Relaxed structures from a DFT study of Co substituting for Si at the coincidence interface of C54 TiSi2(001) with two sheets of graphene

They can include metastable forms and reference structures, such as a clean host or a free molecule. Learned potentials proposed many of the starting structures, and made any amorphous part.

A periodic cell (1 Co, 63 Si and 32 Ti atoms, net moment 2 μB), relaxed in r2SCAN+rVV10:
96
Lattice="9.5415 0 0 4.7707 8.214 8.507 4.7707 -8.214 8.507" pbc="T T T"
Ti 5.966 -2.049 2.122
Si 3.576 -0.712 2.124
Si 8.353 -0.718 2.127
Si 5.963 0.723 2.126
Si 10.73 0.718 2.122
Ti 3.572 2.056 2.132
Si 4.777 -2.779 4.243
Si 11.919 -1.353 4.248
Si 9.611 -2.78 4.297
Si 7.166 -1.343 4.251
Ti 4.774 -0.001 4.253
Ti 9.546 -0.001 4.26
Si 7.161 1.331 4.256
Si 11.922 1.325 4.253
Si 4.767 2.765 4.26
Si 9.539 2.771 4.251
Ti 7.158 4.111 4.257
Ti 11.922 4.101 4.261
Ti 5.961 -6.153 6.377
Si 8.431 -4.766 6.367
Si 13.037 -4.768 6.39
Co 10.732 -3.588 6.38
Si 5.961 -3.398 6.379
Ti 3.582 -2.066 6.37
Ti 8.339 -2.065 6.383
Si 10.731 -0.911 6.378
Si 5.963 -0.719 6.378
Si 8.359 0.701 6.384
Si 13.104 0.701 6.374
Ti 5.961 2.042 6.377
Ti 10.732 2.042 6.377
Si 8.349 3.381 6.376
Si 13.117 3.382 6.381
Si 5.961 4.82 6.379
Si 10.732 4.826 6.379
Ti 8.347 6.154 6.376
Ti 13.116 6.154 6.379
Ti 11.924 -8.209 8.505
Si 4.771 -6.879 8.503
Si 9.532 -6.883 8.516
Si 7.168 -5.44 8.495
Si 11.899 -5.418 8.499
Ti 14.307 -4.113 8.505
Si 7.147 -2.778 8.513
Si 11.857 -2.78 8.46
Si 9.543 -1.354 8.508
Si 14.296 -1.343 8.504
Ti 7.148 -0.001 8.507
Ti 11.917 -0.001 8.498
Si 9.544 1.326 8.503
Si 14.304 1.331 8.5
Si 7.153 2.765 8.498
Si 11.923 2.771 8.506
Ti 9.543 4.101 8.498
Ti 14.306 4.111 8.502
Si 7.155 5.44 8.496
Si 11.929 5.434 8.51
Si 9.538 6.877 8.502
Si 14.307 6.886 8.501
Ti 9.52 -4.099 8.562
Ti 13.116 -6.16 10.629
Si 15.502 -4.826 10.633
Si 13.098 -3.373 10.617
Ti 10.727 -2.056 10.643
Ti 15.497 -2.049 10.632
Si 8.348 -0.712 10.632
Si 13.112 -0.717 10.629
Si 10.732 0.718 10.635
Si 15.499 0.724 10.632
Ti 8.349 2.056 10.623
Ti 13.119 2.055 10.633
Si 5.96 3.393 10.612
Si 10.735 3.388 10.63
Si 8.36 4.835 10.606
Si 13.135 4.841 10.648
Ti 5.965 6.158 10.618
Si 10.735 -4.822 10.653
Si 8.332 -3.38 10.658
Si 7.163 1.331 12.747
Ti 7.174 4.115 12.705
Si 9.539 -2.775 12.767
Si 14.307 -2.78 12.753
Si 11.927 -1.329 12.762
Si 16.696 -1.338 12.762
Ti 9.54 0.002 12.763
Ti 14.311 0.005 12.761
Si 11.923 1.336 12.76
Si 9.524 2.774 12.768
Si 14.334 2.797 12.765
Ti 11.928 4.101 12.762
Si 10.732 -0.719 14.885
Si 15.504 -0.74 14.885
Si 8.35 0.731 14.884
Si 13.112 0.731 14.887
Ti 15.504 2.009 14.884
Ti 11.924 0.003 17.009

A periodic cell (1 Co, 63 Si and 32 Ti atoms), relaxed in r2SCAN+rVV10:
96
Lattice="9.5415 0 0 4.7707 8.214 8.507 4.7707 -8.214 8.507" pbc="T T T"
Ti 1.165 -1.917 1.996
Ti 5.925 -1.915 1.986
Si 3.54 -0.592 2.021
Si 8.314 -0.575 2.013
Si 5.935 0.85 2.016
Si 1.155 0.851 2.029
Ti 11.841 -3.95 4.147
Si 4.663 -2.589 4.054
Si 9.444 -2.455 4.051
Si 7.07 -1.171 4.109
Ti 4.717 0.167 4.141
Si 9.505 2.929 4.15
Ti 7.145 -3.968 4.157
Si 11.859 -1.214 4.163
Ti 9.488 0.169 4.162
Si 2.339 1.471 4.163
Si 7.115 1.501 4.151
Si 4.745 2.934 4.166
Si 9.527 -3.958 5.837
Si 5.702 -3.143 6.096
Ti 8.27 -1.761 6.242
Ti 5.896 -6.027 6.273
Si 13.02 -4.641 6.268
Ti 3.56 -1.873 6.268
Si 10.71 -0.584 6.275
Si 5.907 -0.524 6.277
Si 3.537 0.883 6.278
Si 8.318 0.94 6.279
Ti 5.929 2.205 6.279
Ti 10.698 2.194 6.275
Si 3.545 3.534 6.279
Si 8.318 3.547 6.277
Si 5.935 4.967 6.272
Si 10.699 4.966 6.277
Co 7.457 -4.061 6.856
Ti 7.118 -8.109 8.403
Ti 11.898 -8.072 8.398
Si 9.51 -6.752 8.4
Si 4.752 -6.742 8.412
Si 11.894 -5.281 8.389
Ti 4.809 -3.977 8.376
Ti 9.508 -4.003 8.417
Si 11.895 -2.656 8.392
Si 4.753 -1.21 8.409
Si 9.554 -1.216 8.383
Ti 7.135 0.141 8.393
Ti 11.902 0.137 8.402
Si 4.744 1.476 8.397
Si 9.53 1.465 8.405
Si 7.133 2.907 8.396
Si 11.89 2.916 8.396
Ti 4.742 4.244 8.394
Ti 9.513 4.252 8.405
Si 7.125 5.574 8.382
Si 11.898 5.579 8.387
Si 4.734 7.017 8.389
Si 9.501 7.03 8.395
Si 7.126 -5.462 8.49
Si 7.214 -2.553 8.473
Ti 13.087 -6.019 10.524
Si 5.96 -4.69 10.539
Si 8.335 -3.283 10.549
Si 13.09 -3.241 10.498
Ti 5.947 -1.928 10.537
Ti 10.722 -1.904 10.542
Si 8.342 -0.581 10.515
Si 13.107 -0.581 10.532
Si 5.942 0.846 10.525
Si 10.719 0.866 10.533
Ti 8.324 2.183 10.515
Ti 13.079 2.189 10.51
Si 5.927 3.537 10.519
Si 10.701 3.534 10.533
Si 8.284 4.933 10.505
Si 13.085 4.946 10.514
Ti 8.338 -6.049 10.569
Si 10.716 -4.684 10.552
Ti 9.521 0.142 12.649
Si 7.151 1.464 12.636
Si 14.343 2.747 12.559
Ti 7.127 -3.959 12.671
Ti 11.906 -3.948 12.656
Si 9.522 -2.626 12.656
Si 14.289 -2.637 12.658
Si 7.139 -1.197 12.656
Si 11.911 -1.172 12.657
Ti 14.291 0.133 12.675
Si 11.905 1.506 12.679
Si 9.493 2.925 12.652
Ti 8.322 -1.919 14.777
Ti 13.09 -1.91 14.776
Si 10.711 -0.599 14.774
Si 15.482 -0.623 14.783
Si 8.334 0.836 14.781
Si 13.078 0.886 14.798
Ti 15.527 2.099 14.781

A periodic cell (64 Si and 32 Ti atoms), relaxed in r2SCAN+rVV10:
96
Lattice="9.5415 0 0 4.7707 8.214 8.507 4.7707 -8.214 8.507" pbc="T T T"
Ti 1.139 -1.915 2.017
Ti 5.91 -1.915 2.017
Si 3.525 -0.578 2.018
Si 8.296 -0.578 2.018
Si 1.138 0.862 2.019
Si 5.909 0.862 2.019
Ti 2.332 -3.962 4.146
Ti 7.103 -3.962 4.146
Si 4.718 -2.632 4.144
Si 9.488 -2.632 4.144
Si 2.331 -1.192 4.145
Si 7.101 -1.192 4.145
Ti 4.717 0.145 4.146
Ti 9.488 0.145 4.146
Si 2.332 1.476 4.144
Si 7.103 1.476 4.144
Si 4.716 2.915 4.145
Si 9.487 2.915 4.145
Ti 5.909 -6.022 6.27
Ti 10.68 -6.022 6.27
Si 3.525 -4.685 6.271
Si 8.296 -4.685 6.271
Si 5.909 -3.245 6.272
Si 10.68 -3.246 6.272
Ti 3.524 -1.915 6.27
Ti 8.295 -1.915 6.27
Si 5.911 -0.579 6.271
Si 10.681 -0.579 6.271
Si 3.524 0.861 6.272
Si 8.294 0.861 6.272
Ti 5.909 2.192 6.27
Ti 10.68 2.192 6.27
Si 3.525 3.529 6.271
Si 8.296 3.529 6.271
Si 5.909 4.969 6.272
Si 10.68 4.968 6.272
Ti 7.103 -8.069 8.4
Ti 11.873 -8.069 8.4
Si 4.718 -6.738 8.398
Si 9.488 -6.738 8.398
Si 7.101 -5.299 8.399
Si 11.872 -5.299 8.399
Ti 4.717 -3.962 8.4
Ti 9.488 -3.962 8.4
Si 7.103 -2.631 8.398
Si 11.874 -2.632 8.398
Si 4.716 -1.192 8.399
Si 9.487 -1.192 8.399
Ti 7.103 0.145 8.4
Ti 11.873 0.145 8.4
Si 4.718 1.476 8.398
Si 9.488 1.476 8.398
Si 7.101 2.915 8.399
Si 11.872 2.915 8.399
Ti 4.717 4.252 8.4
Ti 9.488 4.252 8.4
Si 7.103 5.583 8.398
Si 11.874 5.583 8.398
Si 4.716 7.022 8.399
Si 9.487 7.022 8.399
Ti 8.295 -6.022 10.524
Ti 13.066 -6.022 10.524
Si 5.911 -4.685 10.525
Si 10.682 -4.685 10.525
Si 8.295 -3.245 10.526
Si 13.065 -3.245 10.526
Ti 5.909 -1.915 10.524
Ti 10.68 -1.915 10.524
Si 8.296 -0.578 10.525
Si 13.067 -0.578 10.525
Si 5.909 0.862 10.526
Si 10.68 0.862 10.526
Ti 8.295 2.192 10.524
Ti 13.066 2.192 10.524
Si 5.911 3.529 10.525
Si 10.681 3.529 10.525
Si 8.294 4.969 10.526
Si 13.065 4.969 10.526
Ti 7.103 -3.962 12.653
Ti 11.873 -3.962 12.653
Si 9.488 -2.631 12.651
Si 14.259 -2.631 12.651
Si 7.101 -1.192 12.652
Si 11.872 -1.192 12.652
Ti 9.488 0.145 12.653
Ti 14.259 0.145 12.653
Si 7.103 1.476 12.651
Si 11.874 1.476 12.651
Si 9.487 2.916 12.652
Si 14.257 2.916 12.652
Ti 8.295 -1.915 14.777
Ti 13.066 -1.915 14.777
Si 10.681 -0.578 14.778
Si 15.452 -0.578 14.778
Si 8.294 0.862 14.779
Si 13.065 0.861 14.779

A periodic cell (48 C, 1 Co, 41 Si and 21 Ti atoms), relaxed in r2SCAN+rVV10 with the first 33 atoms held:
111
Lattice="7.103 4.1253 0 -7.1453 4.1253 0 0.7723 -0.3913 22.6461" pbc="T T T"
C 6.3 3.184 16.144
C 0.373 1.12 16.191
C 2.747 1.121 16.25
C -0.817 1.809 16.179
C 1.558 1.809 16.234
C 3.932 1.809 16.219
C -0.826 3.184 16.191
C 1.55 3.184 16.238
C 3.924 3.184 16.204
C -2.015 3.872 16.206
C 0.36 3.873 16.208
C 2.735 3.872 16.236
C 5.109 3.873 16.162
C 7.485 3.872 16.178
C -2.023 5.246 16.186
C 0.351 5.247 16.192
C 5.1 5.247 16.18
C -0.837 5.934 16.155
C 1.536 5.935 16.239
C 3.912 5.934 16.238
C 1.527 7.309 16.238
C -3.199 3.184 16.254
C -4.39 3.873 16.267
C 2.726 5.246 16.253
Ti 2.7 6.632 19.547
Si 2.602 1.173 19.602
Ti 0.351 2.51 19.553
Ti 5.094 2.506 19.554
Si -1.908 3.836 19.601
Si 2.838 3.839 19.601
Si 7.571 3.85 19.591
Si 0.211 5.307 19.597
Si 4.976 5.291 19.595
Ti 0.776 0.831 1.181
Si -1.568 2.214 1.187
Si 3.178 2.215 1.186
Si -4.026 3.572 1.183
Si 0.721 3.578 1.187
Si 5.476 3.572 1.192
Ti -1.621 4.957 1.185
Ti 3.127 4.959 1.187
Si 0.783 6.343 1.189
Si -0.447 1.49 3.303
Ti -2.793 2.892 3.303
Ti 1.948 2.903 3.306
Si -5.14 4.293 3.3
Si -0.398 4.296 3.309
Si 4.355 4.287 3.304
Si -2.844 5.631 3.302
Si 1.899 5.625 3.313
Ti -0.442 7.023 3.321
Si 1.914 1.504 5.423
Ti -0.426 2.882 5.406
Ti 4.315 2.899 5.42
Si -2.78 4.285 5.417
Ti 1.928 7.031 5.431
Si 1.964 4.305 5.464
Si 6.708 4.292 5.469
Si -0.432 5.627 5.478
Si 4.308 5.614 5.451
Si 3.075 3.474 7.542
Si -1.577 3.621 7.499
Si -6.256 3.697 7.549
Si -1.684 6.285 7.496
Si 3.157 6.382 7.474
Si 0.821 2.292 7.56
Ti -3.974 4.974 7.579
Ti 0.752 4.979 7.705
Ti 5.51 4.972 7.68
Co -2.613 2.61 9.225
Si 2.943 4.974 9.388
Si -0.296 6.895 9.371
Si -0.222 3.174 9.563
Ti -1.901 5.038 9.713
Ti 0.715 0.918 9.754
Si 2.983 2.19 9.823
Si -4.262 3.886 9.973
Ti 4.9 3.807 10.668
C 6.239 4.501 12.584
C 0.33 1.064 12.744
C 5.035 5.195 12.691
C -2.092 6.555 12.691
C -0.898 7.244 12.664
C -2.074 2.441 12.843
C 0.309 2.435 12.845
C -0.886 3.121 12.832
C 3.857 3.124 12.812
C -0.894 4.494 12.81
C 3.852 4.502 12.831
C -2.088 5.175 12.807
C 0.291 6.558 12.836
C 0.296 5.188 12.874
C 2.676 2.434 12.992
C -3.253 3.122 13.03
C 1.489 3.122 12.977
C -5.644 4.501 12.963
C -3.264 4.497 13.016
C 1.479 4.5 12.982
C 2.663 5.19 12.998
C 1.465 7.246 12.995
C -4.458 5.19 13.061
C 2.656 6.559 13.066
Si 1.552 1.839 21.71
Si -0.859 3.17 21.71
Si 3.89 3.173 21.711
Ti -3.227 4.566 21.663
Ti 1.523 4.57 21.663
Ti 6.273 4.566 21.672
Si -0.842 5.963 21.71
Si 3.909 5.959 21.704
Si 1.489 7.298 21.703

A periodic cell (48 C, 1 Co, 41 Si and 21 Ti atoms, net moment 0.7 μB), relaxed in r2SCAN+rVV10 with the first 33 atoms held:
111
Lattice="7.103 4.1253 0 -7.1453 4.1253 0 0.7723 -0.3913 22.6461" pbc="T T T"
C 6.3 3.184 16.144
C 0.373 1.12 16.191
C 2.747 1.121 16.25
C -0.817 1.809 16.179
C 1.558 1.809 16.234
C 3.932 1.809 16.219
C -0.826 3.184 16.191
C 1.55 3.184 16.238
C 3.924 3.184 16.204
C -2.015 3.872 16.206
C 0.36 3.873 16.208
C 2.735 3.872 16.236
C 5.109 3.873 16.162
C 7.485 3.872 16.178
C -2.023 5.246 16.186
C 0.351 5.247 16.192
C 5.1 5.247 16.18
C -0.837 5.934 16.155
C 1.536 5.935 16.239
C 3.912 5.934 16.238
C 1.527 7.309 16.238
C -3.199 3.184 16.254
C -4.39 3.873 16.267
C 2.726 5.246 16.253
Ti 2.7 6.632 19.547
Si 2.602 1.173 19.602
Ti 0.351 2.51 19.553
Ti 5.094 2.506 19.554
Si -1.908 3.836 19.601
Si 2.838 3.839 19.601
Si 7.571 3.85 19.591
Si 0.211 5.307 19.597
Si 4.976 5.291 19.595
Ti 0.773 0.83 1.192
Si -1.58 2.213 1.19
Si 3.176 2.216 1.198
Si -4.034 3.574 1.19
Si 0.716 3.575 1.2
Si 5.477 3.572 1.192
Ti -1.626 4.958 1.191
Ti 3.12 4.957 1.191
Si 0.78 6.343 1.192
Si -0.447 1.52 3.298
Ti -2.801 2.893 3.31
Ti 1.943 2.898 3.327
Si -5.149 4.288 3.326
Si -0.405 4.302 3.327
Si 4.34 4.259 3.296
Si -2.858 5.608 3.318
Si 1.898 5.634 3.317
Ti -0.448 7.011 3.323
Ti -0.44 2.897 5.437
Ti 4.316 2.88 5.44
Si 6.659 4.304 5.403
Si 4.278 5.578 5.4
Ti 1.935 7.019 5.445
Si 1.922 1.498 5.462
Si -2.773 4.274 5.459
Si 1.94 4.328 5.465
Si -0.463 5.637 5.507
Si -3.646 2.375 7.45
Si 3.07 3.51 7.509
Si -6.455 3.809 7.459
Si 0.767 2.288 7.569
Si -1.561 3.545 7.64
Ti 5.504 4.919 7.61
Ti -4.001 5.003 7.644
Si -1.669 6.309 7.592
Ti 0.762 5.032 7.716
Co 1.945 6.998 8.949
Si 3.145 5.024 9.364
Si -0.282 6.854 9.524
Ti 0.824 0.931 9.716
Si 3.125 2.41 9.719
Si 0.605 3.453 9.675
Ti -1.875 4.869 9.745
Si -1.546 2.238 9.822
Ti 5.042 3.97 10.772
C -2.039 5.172 12.642
C -3.227 4.489 12.731
C -2.051 6.558 12.659
C -0.86 7.245 12.73
C 0.36 1.066 12.84
C 3.901 3.123 12.8
C -5.6 4.497 12.805
C -0.851 4.491 12.787
C 6.273 4.496 12.805
C -4.417 5.187 12.794
C 0.333 6.552 12.805
C 1.511 7.242 12.844
C -2.03 2.442 12.925
C 2.714 2.43 12.878
C -3.219 3.125 12.879
C -0.846 3.124 12.926
C 3.893 4.496 12.914
C 0.337 5.184 12.869
C 5.08 5.188 12.894
C 2.698 6.56 12.935
C 0.347 2.434 12.959
C 1.533 3.119 12.989
C 1.521 4.499 12.993
C 2.701 5.19 12.99
Si 1.555 1.839 21.717
Si -0.86 3.169 21.713
Si 3.884 3.169 21.715
Ti -3.227 4.566 21.668
Ti 1.522 4.566 21.669
Ti 6.272 4.565 21.676
Si -0.844 5.961 21.712
Si 3.909 5.96 21.708
Si 1.488 7.299 21.706

A periodic cell (48 C, 1 Co, 41 Si and 21 Ti atoms, net moment 1.6 μB), relaxed in r2SCAN+rVV10 with the first 33 atoms held:
111
Lattice="7.103 4.1253 0 -7.1453 4.1253 0 0.7723 -0.3913 22.6461" pbc="T T T"
C 6.3 3.184 16.144
C 0.373 1.12 16.191
C 2.747 1.121 16.25
C -0.817 1.809 16.179
C 1.558 1.809 16.234
C 3.932 1.809 16.219
C -0.826 3.184 16.191
C 1.55 3.184 16.238
C 3.924 3.184 16.204
C -2.015 3.872 16.206
C 0.36 3.873 16.208
C 2.735 3.872 16.236
C 5.109 3.873 16.162
C 7.485 3.872 16.178
C -2.023 5.246 16.186
C 0.351 5.247 16.192
C 5.1 5.247 16.18
C -0.837 5.934 16.155
C 1.536 5.935 16.239
C 3.912 5.934 16.238
C 1.527 7.309 16.238
C -3.199 3.184 16.254
C -4.39 3.873 16.267
C 2.726 5.246 16.253
Ti 2.7 6.632 19.547
Si 2.602 1.173 19.602
Ti 0.351 2.51 19.553
Ti 5.094 2.506 19.554
Si -1.908 3.836 19.601
Si 2.838 3.839 19.601
Si 7.571 3.85 19.591
Si 0.211 5.307 19.597
Si 4.976 5.291 19.595
Ti 0.763 0.828 1.186
Si -1.565 2.204 1.199
Si 3.167 2.21 1.189
Si -4.033 3.57 1.185
Si 0.715 3.57 1.194
Si 5.463 3.569 1.194
Ti -1.628 4.952 1.189
Ti 3.124 4.952 1.187
Si 0.774 6.334 1.188
Si -0.46 1.46 3.346
Ti -2.807 2.878 3.302
Ti 1.937 2.891 3.32
Si -5.159 4.287 3.303
Si -0.422 4.278 3.318
Si 4.348 4.286 3.322
Si -2.856 5.62 3.31
Si 1.9 5.62 3.297
Ti -0.452 7.014 3.317
Ti -0.439 2.886 5.433
Ti 4.296 2.892 5.427
Si -2.756 4.266 5.401
Si 1.945 4.321 5.449
Ti 1.915 7.01 5.4
Si 1.875 1.461 5.453
Si 6.748 4.227 5.54
Si -0.439 5.629 5.46
Si 4.262 5.625 5.483
Si 3.018 3.47 7.511
Ti -3.883 5.053 7.519
Si -1.619 6.314 7.477
Si 0.71 2.157 7.595
Si -4.068 2.448 7.59
Si -1.652 3.487 7.582
Co -6.083 3.89 7.646
Ti 5.477 4.892 7.65
Ti 0.748 5.019 7.642
Si -0.335 7.085 9.266
Si 3.107 4.996 9.351
Si 0.633 3.511 9.62
Si 3.174 2.221 9.737
Si -4.237 3.837 9.722
Ti -1.731 4.944 9.661
Si -1.596 2.291 9.777
Ti 0.733 1.038 9.995
Ti 5.02 3.973 10.758
C 0.399 1.102 12.728
C 6.305 4.533 12.683
C -2.019 6.594 12.73
C -0.828 7.279 12.723
C 0.382 2.473 12.847
C -0.82 4.529 12.813
C -2.012 5.212 12.782
C 5.111 5.225 12.83
C 0.365 6.591 12.832
C -1.999 2.478 12.908
C -0.814 3.159 12.867
C 3.932 3.16 12.859
C -5.565 4.533 12.862
C -3.192 4.532 12.938
C 3.927 4.536 12.931
C 0.37 5.222 12.874
C 1.542 7.279 12.937
C 2.748 2.469 12.959
C -3.184 3.161 13.007
C 1.562 3.158 12.968
C 1.553 4.535 12.997
C -4.384 5.224 12.956
C 2.734 5.226 13.041
C 2.728 6.597 13.048
Si 1.549 1.835 21.714
Si -0.865 3.16 21.714
Si 3.886 3.166 21.71
Ti -3.23 4.561 21.665
Ti 1.519 4.563 21.665
Ti 6.27 4.561 21.674
Si -0.846 5.959 21.712
Si 3.907 5.957 21.705
Si 1.488 7.294 21.704

A periodic cell (48 C, 1 Co, 41 Si and 21 Ti atoms, net moment 1.6 μB), relaxed in r2SCAN+rVV10 with the first 33 atoms held:
111
Lattice="7.103 4.1253 0 -7.1453 4.1253 0 0.7723 -0.3913 22.6461" pbc="T T T"
C 6.3 3.184 16.144
C 0.373 1.12 16.191
C 2.747 1.121 16.25
C -0.817 1.809 16.179
C 1.558 1.809 16.234
C 3.932 1.809 16.219
C -0.826 3.184 16.191
C 1.55 3.184 16.238
C 3.924 3.184 16.204
C -2.015 3.872 16.206
C 0.36 3.873 16.208
C 2.735 3.872 16.236
C 5.109 3.873 16.162
C 7.485 3.872 16.178
C -2.023 5.246 16.186
C 0.351 5.247 16.192
C 5.1 5.247 16.18
C -0.837 5.934 16.155
C 1.536 5.935 16.239
C 3.912 5.934 16.238
C 1.527 7.309 16.238
C -3.199 3.184 16.254
C -4.39 3.873 16.267
C 2.726 5.246 16.253
Ti 2.7 6.632 19.547
Si 2.602 1.173 19.602
Ti 0.351 2.51 19.553
Ti 5.094 2.506 19.554
Si -1.908 3.836 19.601
Si 2.838 3.839 19.601
Si 7.571 3.85 19.591
Si 0.211 5.307 19.597
Si 4.976 5.291 19.595
Ti 0.775 0.828 1.185
Si -1.574 2.211 1.192
Si 3.183 2.209 1.2
Si -4.028 3.571 1.192
Si 0.719 3.578 1.184
Si 5.469 3.575 1.194
Ti -1.63 4.962 1.187
Ti 3.123 4.958 1.193
Si 0.779 6.342 1.188
Si -0.444 1.486 3.294
Ti -2.793 2.897 3.317
Ti 1.942 2.908 3.304
Si -5.139 4.285 3.323
Si -0.404 4.298 3.297
Si 4.341 4.283 3.318
Si -2.857 5.604 3.338
Si 1.901 5.642 3.326
Ti -0.448 7.017 3.322
Si 1.885 1.529 5.411
Ti -0.441 2.879 5.376
Ti 4.33 2.894 5.442
Si -2.699 4.236 5.529
Si 1.956 4.314 5.458
Si 6.696 4.28 5.46
Si -0.429 5.598 5.462
Si 4.283 5.617 5.451
Ti 1.943 7.03 5.475
Si 0.674 2.3 7.546
Si 3.053 3.455 7.526
Si -6.3 3.719 7.539
Ti -4.062 5.031 7.544
Si -1.696 6.026 7.496
Si -3.626 2.531 7.566
Ti 5.471 4.883 7.621
Co -1.468 3.569 7.674
Ti 0.811 5.056 7.677
Si 3.06 5.003 9.306
Si -0.414 6.957 9.318
Si 0.37 3.487 9.591
Si -1.766 2.279 9.723
Ti 0.732 0.957 9.754
Si 3.127 2.169 9.775
Si -4.181 3.805 9.776
Ti -1.8 4.905 9.874
Ti 4.968 3.947 10.732
C -0.859 4.527 12.748
C 6.268 4.534 12.7
C -2.055 5.209 12.727
C -2.06 6.594 12.686
C -0.867 7.28 12.705
C 0.359 1.099 12.793
C -0.853 3.157 12.848
C 3.892 3.16 12.833
C 0.331 5.222 12.827
C 5.071 5.226 12.819
C 0.327 6.592 12.818
C -2.038 2.476 12.912
C 0.341 2.47 12.868
C -5.607 4.534 12.935
C -3.232 4.531 12.937
C 3.885 4.534 12.909
C 2.722 1.099 12.994
C 2.708 2.468 12.96
C -3.223 3.16 13.021
C 1.523 3.157 12.961
C 1.512 4.535 12.965
C 2.694 5.225 13.025
C 1.5 7.279 12.968
C 2.689 6.595 13.061
Si 1.553 1.839 21.713
Si -0.86 3.168 21.714
Si 3.886 3.169 21.715
Ti -3.227 4.566 21.667
Ti 1.521 4.569 21.663
Ti 6.273 4.566 21.674
Si -0.842 5.965 21.711
Si 3.91 5.96 21.706
Si 1.489 7.298 21.704

A periodic cell (48 C, 1 Co, 41 Si and 21 Ti atoms, net moment 1.5 μB), relaxed in r2SCAN+rVV10 with the first 33 atoms held:
111
Lattice="7.103 4.1253 0 -7.1453 4.1253 0 0.7723 -0.3913 22.6461" pbc="T T T"
C 6.3 3.184 16.144
C 0.373 1.12 16.191
C 2.747 1.121 16.25
C -0.817 1.809 16.179
C 1.558 1.809 16.234
C 3.932 1.809 16.219
C -0.826 3.184 16.191
C 1.55 3.184 16.238
C 3.924 3.184 16.204
C -2.015 3.872 16.206
C 0.36 3.873 16.208
C 2.735 3.872 16.236
C 5.109 3.873 16.162
C 7.485 3.872 16.178
C -2.023 5.246 16.186
C 0.351 5.247 16.192
C 5.1 5.247 16.18
C -0.837 5.934 16.155
C 1.536 5.935 16.239
C 3.912 5.934 16.238
C 1.527 7.309 16.238
C -3.199 3.184 16.254
C -4.39 3.873 16.267
C 2.726 5.246 16.253
Ti 2.7 6.632 19.547
Si 2.602 1.173 19.602
Ti 0.351 2.51 19.553
Ti 5.094 2.506 19.554
Si -1.908 3.836 19.601
Si 2.838 3.839 19.601
Si 7.571 3.85 19.591
Si 0.211 5.307 19.597
Si 4.976 5.291 19.595
Ti 0.771 0.847 1.189
Si -1.571 2.227 1.194
Si 3.175 2.225 1.184
Si -4.022 3.583 1.186
Si 0.713 3.589 1.196
Si 5.469 3.587 1.182
Ti -1.617 4.967 1.18
Ti 3.126 4.969 1.183
Si 0.794 6.353 1.184
Si -0.435 1.532 3.328
Ti -2.787 2.913 3.324
Ti 1.95 2.917 3.309
Si -5.144 4.304 3.303
Si -0.404 4.329 3.34
Si 4.351 4.303 3.29
Si -2.822 5.641 3.298
Si 1.905 5.626 3.323
Ti -0.441 7.036 3.294
Si 1.899 1.522 5.405
Ti 4.352 2.897 5.383
Si 6.686 4.284 5.436
Si -2.794 4.354 5.42
Si 4.273 5.599 5.443
Si -0.351 5.702 5.443
Ti 1.976 7.03 5.433
Ti -0.455 2.924 5.475
Si 1.97 4.28 5.503
Co -1.713 5.478 7.231
Si 0.691 7.659 7.458
Si 0.738 2.164 7.562
Si 3.238 3.229 7.578
Ti -4.142 4.816 7.55
Ti 5.43 4.828 7.598
Si 3.183 6.37 7.562
Ti 0.779 4.9 7.721
Si -1.669 3.328 7.804
Si -0.773 6.74 9.012
Si 3.036 4.792 9.36
Ti 0.728 0.683 9.654
Si 0.618 3.275 9.688
Si 3.155 1.969 9.773
Si -1.582 2.054 9.841
Si -4.117 3.629 9.802
Ti -1.7 4.658 10.078
Ti 4.983 3.783 10.749
C -2.035 6.413 12.637
C -0.832 4.341 12.699
C -2.032 5.024 12.664
C -0.839 7.101 12.702
C 3.918 2.978 12.818
C 6.294 4.349 12.766
C 0.359 5.04 12.794
C 0.355 6.41 12.812
C 0.381 0.915 12.884
C 0.365 2.287 12.927
C -0.828 2.974 12.868
C -3.206 4.348 12.919
C 3.91 4.35 12.926
C 5.097 5.043 12.868
C -2.011 2.293 12.955
C 2.734 2.285 12.954
C -3.197 2.979 13.043
C 1.549 2.975 12.974
C -5.582 4.351 12.996
C 1.537 4.354 12.959
C -4.396 5.041 13.006
C 2.719 5.042 13.039
C 1.525 7.096 13
C 2.716 6.413 13.088
Si 1.559 1.851 21.713
Si -0.856 3.178 21.711
Si 3.894 3.18 21.711
Ti -3.221 4.576 21.664
Ti 1.527 4.579 21.664
Ti 6.277 4.579 21.672
Si -0.839 5.974 21.707
Si 3.912 5.97 21.702
Si 1.494 7.311 21.705
